{"formula": "GeSi3", "sg": "P-4m2", "case": "Zr_Ge, an ordered alloy, in the growth that favours it most, with chemical potentials relative to the elements of -1.99 eV for Zr and 0 eV for Ge", "xc": "r2SCAN with HSE06 band edges", "remark": "not checked against measurements", "formation energy with Fermi level at valence band top (charge 0) [eV]": 4.18, "formation energy with Fermi level at valence band top (charge -2) [eV]": 6.92, "formation energy with Fermi level in mid gap [eV]": 4.18}
{"formula": "HfZrO4", "sg": "P21", "case": "P on Zr's site, an ordered alloy, in the growth that favours it most, with chemical potentials relative to the elements of 0 eV for P and -4.17 eV for Zr", "xc": "r2SCAN with HSE06 band edges", "remark": "not checked against measurements", "formation energy with Fermi level at valence band top (charge +1) [eV]": -0.17, "formation energy with Fermi level at valence band top (charge 0) [eV]": 3.41, "formation energy with Fermi level at valence band top (charge -1) [eV]": 6.32, "formation energy with Fermi level in mid gap [eV]": 2.68}
{"formula": "monoclinic O2Zr", "sg": "P2_1/c", "case": "Mn_Zr, in the growth that favours it most, with chemical potentials relative to the elements of -2.88 eV for Mn and -7.92 eV for Zr", "xc": "r2SCAN with HSE06 band edges", "remark": "not checked against measurements", "formation energy with Fermi level at valence band top (charge +2) [eV]": 0.17, "formation energy with Fermi level at valence band top (charge +1) [eV]": 0.63, "formation energy with Fermi level at valence band top (charge 0) [eV]": 1.33, "formation energy with Fermi level at valence band top (charge -1) [eV]": 3.76, "formation energy with Fermi level at valence band top (charge -2) [eV]": 6.78, "formation energy with Fermi level in mid gap [eV]": 1.15}
{"formula": "rutile GeO2", "sg": "P42/mnm", "case": "P on Ge's site, with chemical potentials relative to the elements of 0 eV for P and 0 eV for Ge", "xc": "r2SCAN with HSE06 band edges + a hydrogenic model with r2SCAN's band mass", "remark": "not checked against measurements", "formation energy with Fermi level at valence band top (charge 0) [eV]": 1.53}
{"formula": "molybdenite (MoS2)", "sg": "P6_3/mmc", "case": "vanadium substitutional on molybdenum, in the growth that favours it most, with chemical potentials relative to the elements of -3.09 eV for V and -2.86 eV for Mo", "xc": "r2SCAN+rVV10 with HSE06 band edges", "remark": "not checked against measurements", "formation energy with Fermi level at valence band top (charge -1) [eV]": 0.46, "formation energy with Fermi level in mid gap [eV]": -0.28}
{"formula": "α-N4Si3", "case": "Pd_Si, on the 6c site with 4 N neighbours at a mean 1.74 Å, with the pure elements as reservoirs", "xc": "DFT-HSE06", "remark": "a hybrid suits this metal reservoir poorly; not checked against measurements", "formation energy with Fermi level at valence band top (charge -3) [eV]": 18.24, "formation energy with Fermi level at valence band top (charge -4) [eV]": 22.84}
{"formula": "alpha-Ga2O3", "sg": "R-3c", "case": "Na_i, in the growth that favours it most, with chemical potentials relative to the elements of -1.4 eV for Na", "xc": "r2SCAN with HSE06 band edges + a hydrogenic model with r2SCAN's band mass", "remark": "a lower state may be missing; not checked against measurements", "formation energy with Fermi level at valence band top (charge 0) [eV]": 4.15}
{"formula": "2H-Se2W", "sg": "P6_3/mmc", "case": "Ru_W, in the growth that favours it most, with chemical potentials relative to the elements of 0 eV for Ru and -0.19 eV for W", "xc": "r2SCAN+rVV10 with HSE06 band edges", "remark": "not checked against measurements", "formation energy with Fermi level at valence band top (charge +2) [eV]": 1.11, "formation energy with Fermi level at valence band top (charge +1) [eV]": 1.24, "formation energy with Fermi level at valence band top (charge 0) [eV]": 1.84, "formation energy with Fermi level in mid gap [eV]": 1.84}